Computed values

When the (001) surface of CuCd2GaSe4 (I-42m) (ending in half a plane of Cd over 2 Se, from the bulk band edges) is calculated with r²SCAN+rVV10, the IP is 4.86 eV. We ran PBE0 on interstitial F next to interstitial H in monoclinic ZrO2 (P21/c) (remark: F_i–H_i can rearrange into a lower defect; F_i can rearrange into a lower defect) and found that its binding energy for F_i[-] + H_i[+] -> (F_i–H_i)[0] (isolated defects minus complex) is 0.65 eV and its binding energy for F_i[-] + H_i[-] -> (F_i–H_i)[2-] (isolated defects minus complex) is -0.07 eV. When the (100) surface of rock-salt YN (Fm-3m) (ending in YN over YN) is calculated with r2SCAN, the scalar surface stress ½ Tr f (positive if tensile) is 2.6 N/m. When the Sc6FeGa2 (0001) surface (P-62m) (Sc3Ga2-terminated, with Sc3Fe beneath and, on the other side, Sc3Fe-terminated, with Sc3Ga2 beneath) is calculated with r2SCAN, the average surface energy is 1.30 J m⁻² and the average tensile surface stress (τ11 + τ22)/2 is 1.0 N/m. We ran r2SCAN on the (211) surface of Ba4CaB3N6 (Im-3m) (ending in N (out of 3 N) over Ba2CaB) and found that its workfunction is 2.72 eV. When W on Hf's site next to a vacancy of O in HfZrO4 (Pc) (an ordered alloy) is calculated with HSE06 (remark: some electrons of W_Hf–v_O(-3) may be the host's own; some electrons of W_Hf(-3) may be the host's own), the binding energy for W_Hf[3-] + V_O[0] -> (W_Hf–V_O)[3-] (isolated defects minus complex) is 1.59 eV. When gallium-site vanadium in Y3GaS6 (Cmc2_1) is calculated with r²SCAN with HSE06 band edges, the transition level ε(2+/+) measured from the VBM is 0.73 eV, the transition level ε(2+/+) measured down from the CBM is 2.36 eV, the transition level ε(+/0) measured from the VBM is 1.09 eV, the transition level ε(+/0) measured down from the CBM is 2.00 eV, the transition level ε(0/-) measured from the VBM is 2.35 eV and the transition level ε(0/-) measured down from the CBM is 0.75 eV. When Cl on O's site in rhombohedral BiAlO3 (R3c) is calculated with r²SCAN with HSE06 band edges (remark: further charges may be stable), the transition level ε(+/0) measured from the VBM is 4.13 eV and the transition level ε(+/0) measured down from the CBM is 0.01 eV. We ran r²SCAN with HSE06 band edges on a V_O center in Cu2MoO4 (Fddd) (under the most favorable growth conditions for the defect) and found that its formation energy at the VBM for charge state 0 is 2.52 eV, its formation energy at the VBM for charge state -1 is 4.38 eV and its formation energy at the VBM for charge state -2 is 6.83 eV. We ran r²SCAN with HSE06 band edges on a Si_i center in zinc-blende GeSi (F-43m) and found that its transition level ε(2+/0) measured from the VBM is 0.42 eV and its transition level ε(2+/0) measured down from the CBM is 0.68 eV. When the Ag3P11 (11-1) surface (Cm) (terminated by half a layer of Ag, with P beneath, from the bulk band edges) is calculated with HSE06, the IP is 5.02 eV. We ran r²SCAN with HSE06 band edges on a N_O center in indium titanate (Pnma) (4c site (0.44, 0.25, 0.68), most favorable growth conditions for this defect) (remark: further charges may be stable) and found that its formation energy at the VBM for charge state +3 is -1.28 eV, its formation energy at the VBM for charge state +1 is 1.78 eV, its formation energy at the VBM for charge state 0 is 3.01 eV and its formation energy at the VBM for charge state -1 is 4.59 eV. We ran r²SCAN with HSE06 band edges on an O_As center in RhSbAs (P2_1/c) (under the most favorable growth conditions for the defect) (remark: further charges may be stable) and found that its formation energy at the VBM for charge state +1 is 1.56 eV, its formation energy at the VBM for charge state 0 is 1.98 eV and its formation energy at the VBM for charge state -1 is 2.36 eV. When the O_N–V_N center in sinoite (disilicon dinitride oxide) is calculated with HSE06 (remark: v_N(0) can rearrange into a lower defect; v_N can rearrange into a lower defect), the binding energy for EF at midgap (isolated defects minus complex) is 1.91 eV and the binding energy for neutral pair from neutral constituents (isolated defects minus complex) is 3.27 eV. We ran HSE06 on La on Zr's site next to N on O's site in ZrSiO4 (I41/amd) (remark: La_Zr–N_O(+5) may not be converged; the host may rearrange around La_Zr–N_O(+5)) and found that its total magnetisation (charge state +5) is 1 μ_B. When an Al_Mg center in CsMgH3 (R-3m) (3b site (0, 0, 0.5), in equilibrium with the compound's decomposition products) is calculated with r²SCAN with HSE06 band edges (remark: further charges may be stable), the defect formation enthalpy with the Fermi energy at midgap is -0.47 eV. We ran r2SCAN on the lithium dysprosium tetraphosphate (001) surface (C2/c) (terminated by half a layer of O, with O, half a layer of O and P beneath, from the bulk band edges) (remark: 4f levels left out) and found that its IP is 10.12 eV. When F on O's site in monoclinic HfO2 (P21/c) is calculated with HSE06 (remark: shallow levels aren't counted), the highest stable charge state is 1 e and the lowest stable net charge is -1 e. We ran r²SCAN with HSE06 band edges on a S_Cd center in Mg2CdS3 (Fdd2) and found that its ZPL position for hole capture by a center of charge -1 is 2.31 eV, its dFC (hole capture, initial charge state -1) is 1.05 eV, its mean energy of the phonons coupled to hole capture by a centre of charge -1 is 20 meV, its lower-bound estimate of the Huang–Rhys parameter S for hole trapping in charge state -1 is 52.7, its classical activation energy for non-radiative capture of a hole by the defect with charge -1 is 0.38 eV and its emission maximum assuming radiative hole capture by a center of charge -1 is 1.26 eV. When the La5Si2P2 (100) surface (Cmce) (P-terminated, with 2 La beneath) is calculated with r²SCAN+rVV10, the surface energy γ is 0.93 J m⁻². When a self-trapped hole (STH) in C2H9BKN (P2_1/c) is calculated with r²SCAN+rVV10, the E_trap is 0.76 eV, the level position above the VBM is 1.60 eV, the energy cost of the lattice distortion is 0.84 eV and the activation energy for hopping is 0.28 eV. When a Cl_S center in calcium thiosilicate (Pnma) (on the 8d position, fractional coordinates 0.17, 0.54, 0.27) is calculated with r²SCAN with HSE06 band edges, the ZPL position for hole capture by a center of charge 0 is 2.68 eV, the dFC (hole capture, initial charge state 0) is 1.34 eV, the mean energy of the phonons coupled to hole capture by a centre of charge 0 is 29 meV, the lower-bound estimate of the Huang–Rhys parameter S for hole trapping in charge state 0 is 45.8, the classical activation energy for non-radiative capture of a hole by the defect with charge 0 is 0.34 eV and the emission maximum assuming radiative hole capture by a center of charge 0 is 1.34 eV. When Sn in dilute solid solution in Co4Pt5 (I4/mmm) is calculated with r2SCAN (remark: it replaces Pt; with a chemical potential of -0.18 eV for the replaced atom), the heat of solution ΔH_sol from the pure element is -0.43 eV. We ran r²SCAN+rVV10 on a random alloy of InP0.756As0.244 (F-43m) and found that its average In–P nearest-neighbor distance is 2.55 Å and its average In–As nearest-neighbor distance is 2.62 Å. We ran r²SCAN+rVV10 on zinc-blende cadmium selenide (F-43m) and found that its nearest-neighbour Cd–Se distance is 2.64 Å. We ran r2SCAN on the MoAl5 (11-20) surface (P6_322) (terminated by 3 Al, with Mo2Al4 beneath) and found that its workfunction is 4.24 eV. We ran r²SCAN with HSE06 band edges on Mg on Li's site in Li2Pt(IO3)6 (P3) (site 1a at 0 0 0) and found that its ZPL position for hole capture by a center of charge 0 is 2.31 eV, its dFC (hole capture, initial charge state 0) is 1.04 eV, its mean energy of the phonons coupled to hole capture by a centre of charge 0 is 57 meV, its lower-bound estimate of the Huang–Rhys parameter S for hole trapping in charge state 0 is 18.1, its classical activation energy for non-radiative capture of a hole by the defect with charge 0 is 0.39 eV and its emission maximum assuming radiative hole capture by a center of charge 0 is 1.27 eV. When the Fe3Al13 (10-11) surface (R3c) (terminated by 2 Al, with Al beneath and, on the other side, FeAl3-terminated, with Al beneath) is calculated with r2SCAN, the average surface energy is 1.39 J m⁻² and the average tensile surface stress (τ11 + τ22)/2 is 2.3 N/m. We ran PBE0 on F on O's site next to a vacancy of O in wurtzite BeO (P63mc) (remark: F_O–v_O(-2) has rearranged away from the named sites) and found that its binding energy for F_O[-] + V_O[-] -> (F_O–V_O)[2-] (isolated defects minus complex) is 1.46 eV. We ran r2SCAN on a chemically disordered alloy of Fe0.5Ta1.5B (I4/mcm) (remark: The cell didn't keep the structure that is given, since the atoms of one kind of site moved 0.27 Å together, so its values are those of a distorted form) and found that its ΔEf is -0.38 eV/atom. When the (001) surface of BaYCoMnO5 (Pm) (ending in O over Ba) is calculated with r2SCAN, the workfunction is 2.38 eV. We ran r²SCAN+rVV10 on the CsYbS2 (10-14) surface (R-3m) (S-terminated, with CsYb beneath) and found that its Δz of surface S (positive away from the slab center) is -0.01 Å.